First-principles data

compound	symmetry	system	functional	remark	result
trigonal Ge$_2$Sc$_2$Te$_5$	P$\bar{3}$m1, No. 164	(0001) in-plane biaxial strain of +2.4%, no out-of-plane cell relaxation	rVV10	-	energy difference ΔE with respect to the unstrained lattice 9.635 meV per atom; mean biaxial stress (tension positive) 2.043 GPa
orthorhombic ordered In$_{0.5}$Al$_{0.5}$P$_{0.5}$Sb$_{0.5}$	Pmm2, No. 25	ε_[100] = +1.5%, uniaxial	optB88-vdW	-	energy difference ΔE with respect to the unstrained lattice 1.537 meV per atom; stress along the uniaxial loading direction (positive for tension) 1.151 GPa
triclinic ordered Sn$_{0.75}$Ge$_{0.75}$Si$_{1.5}$N$_4$	P1, No. 1	under biaxial strain of -1.5% in the (010) plane	r²SCAN	-	energy difference ΔE with respect to the unstrained lattice 6.917 meV per atom; mean biaxial stress (tension positive) -5.808 GPa
tetragonal ZrNbO$_4$	P$\bar{4}$m2, No. 115	under biaxial strain of +1.5% in the (001) plane	PBEsol	-	energy difference ΔE with respect to the unstrained lattice 8.407 meV per atom; mean biaxial stress (tension positive) 8.586 GPa
In6NP3Sb2	P3m1	-0.8% uniaxial strain along [1-100]	PBE	-	energy difference ΔE with respect to the unstrained lattice 0.318 meV per atom; stress along the uniaxial loading direction (positive for tension) -0.442 GPa
rhombohedral ordered InP$_{0.2}$Sb$_{0.8}$	R3m, No. 160	ε_[0001] = -1.5%, uniaxial	PBE	-	energy difference ΔE with respect to the unstrained lattice 1.654 meV per atom; stress along the uniaxial loading direction (positive for tension) -1.008 GPa
NaP2BiSe6	P21	+0.5% biaxial strain in the (001) plane	MACE-MPA-0 (machine-learned potential)	-	energy difference ΔE with respect to the unstrained lattice 0.096 meV per atom; mean biaxial stress (tension positive) 0.111 GPa
cubic TlO$_4$Cl	F$\bar{4}$3m, No. 216	under biaxial strain of +1.5% in the (110) plane	LDA	-	energy difference ΔE with respect to the unstrained lattice 1.026 meV per atom; mean biaxial stress (tension positive) 0.633 GPa
ordered InSe$_{0.5}$S$_{0.5}$	-	two-dimensional (2D) nanosheet, +2.4% in-plane biaxial strain	PET-MAD-S 1.6 (machine-learned potential)	-	energy difference ΔE with respect to the unstrained lattice 8.798 meV per atom; mean in-plane 2D stress (positive = tensile) 1.630 N/m
α-diplatinum silicide	-	under biaxial strain of +0.5% in the (001) plane	PET-OMAD-S (machine-learned potential)	doubtful	energy difference ΔE with respect to the unstrained lattice 0.393 meV per atom; mean biaxial stress (tension positive) 0.888 GPa
monoclinic ordered Mg$_{0.5}$Zn$_{0.5}$O	C2/m, No. 12	ε = +2% along [001], all other strain components zero	PBEsol	-	energy difference ΔE with respect to the unstrained lattice 3.297 meV per atom; stress along the uniaxial loading direction (positive for tension) 5.848 GPa
rhombohedral MnZrO$_3$	R3c, No. 161	under biaxial strain of -2% in the (0001) plane	rigid-ion Morse (force field)	-	energy difference ΔE with respect to the unstrained lattice 8.357 meV per atom; mean biaxial stress (tension positive) -5.480 GPa